DFT results

Fe$_3$GaC$_2$ in P6$_3$/mmc / DFT-r2SCAN (remark: doubtful: two programs disagree under PBEsol) / formation energy: 0.3 eV per atom